DFT results

rev-vdW-DF2//r2SCAN+rVV10 gives the reaction InI2* + F* + HI(g) → InI3* + HF(g) at a top In atom (originally bonded to 6 F) on (01-12) surface of InF3 (1.17 nm² supercell) (remark: not checked against measurements; a state may be metastable) a reaction energy of the ligand's uptake of 0.10 eV. rev-vdW-DF2//r2SCAN+rVV10 gives the reaction Al(OCH3)2* + CH3OH(g) → Al(OCH3)3* + H* (on O) at a top Al atom (originally bonded to 3 O) on bare (0001) face of alpha-phase Al2O3 (1.37 nm² supercell) (remark: not checked against measurements) a reaction energy of the ligand's uptake of -2.26 eV. HSE06-D3(BJ)//r2SCAN+rVV10 gives the reaction Ga* + F* + SiCl4(g) → GaCl* + SiFCl3(g) at the added Ga atom (originally bonded to 6 F) on GaF3(01-12) with an extra GaF3 formula unit (2.01 nm² supercell) (remark: not checked against measurements) a reaction energy of the ligand's uptake of -0.85 eV. rev-vdW-DF2//r2SCAN+rVV10 gives the reaction Ca* + F* + Hacac(g) → Ca(acac)* + HF(g) at a top Ca atom (originally bonded to 7 F) on (111) surface of CaF2 (1.52 nm² supercell) (remark: not checked against measurements) a reaction energy of the ligand's uptake of 0.57 eV. RPBE//r2SCAN+rVV10 predicts that the reaction HfH* + F* + SiH4(g) → HfH2* + SiH3F(g) at a top Hf atom (originally bonded to 5 F and 1 O) on amorphous HfO2 with 6.7 F per nm² (1.19 nm² cell) (remark: not checked against measurements; one patch of a glass that a learned potential made; the surface is metastable, as it has a lower form) has a reaction energy of the ligand's uptake of 0.78 eV. RPBE//r2SCAN+rVV10 predicts that the reaction Hf(CH3)3* + F* + Al(CH3)3(g) → Hf(CH3)4* + AlF(CH3)2(g) at a top Hf atom (originally bonded to 6 F) on (100) surface of HfF4 (1.52 nm² supercell) (remark: not checked against measurements) has a reaction energy of the ligand's uptake of 1.06 eV. r2SCAN+rVV10 predicts that the reaction Zn(acac)* + F* + Hacac(g) → Zn(acac)2* + HF(g) at the added Zn atom (originally bonded to 5 F) on ZnF2(110) with an extra ZnF2 formula unit (1.65 nm² supercell) (remark: not checked against measurements) has a reaction energy of the ligand's uptake of -0.51 eV. r2SCAN+rVV10 predicts that the reaction Cu* + Cl* + H2(g) → CuH* + HCl(g) at a top Cu atom (originally bonded to 4 Cl) on (001) surface of CuCl2 (1.67 nm² supercell) (remark: not checked against measurements; a lower magnetic state may exist; a state may be metastable) has a reaction energy of the ligand's uptake of 1.05 eV. r2SCAN+rVV10 predicts that the reaction Al* + F* + H(Me2amd)(g) → Al(Me2amd)* + HF(g) (Me2amd = N,N'-dimethylacetamidinate) at a top Al atom (originally bonded to 5 F) on amorphous AlF3 (1.39 nm² cell) (remark: not checked against measurements; one site of one small amorphous model) has a reaction energy of the ligand's uptake of 0.03 eV. r2SCAN+rVV10 gives the reaction In(acac)* + Hacac(g) → In(acac)2* + H* (on O) at a top In atom (originally bonded to 5 O) on (111)-oriented bixbyite In2O3 with a clean surface (1.78 nm² supercell) (remark: not checked against measurements; a state may be metastable) a reaction energy of the ligand's uptake of -1.19 eV. r2SCAN+rVV10 predicts that the reaction Ga* + F* + Sn(acac)2(g) → Ga(acac)* + SnF(acac)(g) at a top Ga atom (originally bonded to 3 N and 3 F) on GaN(0001), with three F for every four top Ga atoms (1.40 nm² supercell) (remark: not checked against measurements; the polar slab has an unscreened field) has a reaction energy of the ligand's uptake of -1.87 eV. HSE06-D3(BJ)//r2SCAN+rVV10 predicts that the reaction Zr(py)* + pyridine(g) → Zr(py)2* (py = pyridine) at a top Zr atom (originally bonded to already come out onto the surface, 6.4 Å from its site, and has 6 F) on surface-fluorinated monoclinic ZrO2(-111) (F coverage: 18.0 atoms/nm²) (reconstructed surface, 1.33 nm² cell) (remark: not checked against measurements; crowded by its periodic images; includes a rearrangement of the surface; the surface has many rebuilt forms, and lower ones may exist; the surface is metastable, as it has a lower form) has a reaction energy of the ligand's uptake of -1.70 eV. rev-vdW-DF2//r2SCAN+rVV10 predicts that the reaction Zr* + F* + Sn(acac)2(g) → Zr(acac)* + SnF(acac)(g) at a top Zr atom (originally bonded to 6 F) on β-phase ZrF4(100) (1.54 nm² supercell) (remark: not checked against measurements) has a reaction energy of the ligand's uptake of -1.13 eV. RPBE//r2SCAN+rVV10 predicts that the reaction Ru* + CO(g) → Ru(CO)* at the added Ru atom (originally bonded to 3 Ru) on Ru(0001) with an adatom (1.57 nm² supercell) (remark: not checked against measurements; its electronic state is in doubt) has a reaction energy of the ligand's uptake of -1.40 eV. RPBE//r2SCAN+rVV10 predicts that the reaction Si* + F* + CH3OH(g) → Si(OCH3)* + HF(g) at a top Si atom (originally bonded to 3 O and 1 F) on amorphous SiO2 with 4.1 F/nm² (1.45 nm² supercell) (remark: not checked against measurements; one patch of a glass that a learned potential made) has a reaction energy of the ligand's uptake of 0.41 eV. rev-vdW-DF2//r2SCAN+rVV10 gives the reaction Ga(tfac)* + F* + Htfac(g) → Ga(tfac)2* + HF(g) (tfac = trifluoroacetylacetonate) at a top Ga atom (originally bonded to 3 F and 2 O) on fluorinated β-Ga2O3(010), θ(F) = 11.6 nm⁻² (1.37 nm² supercell) (remark: not checked against measurements; a state may be metastable; the surface is metastable, as it has a lower form) a reaction energy of the ligand's uptake of 0.39 eV.